First-principles data

Compound & Space group & System & Functional & Calculated band gap [eV] \\
\hline
Hf5SnN6 & C2/m & - & r²SCAN & 0.00 \\
ordered LiCl0.8Br0.2 & I4/mmm & at a pressure of 4 GPa & PBEsol & 6.03 \\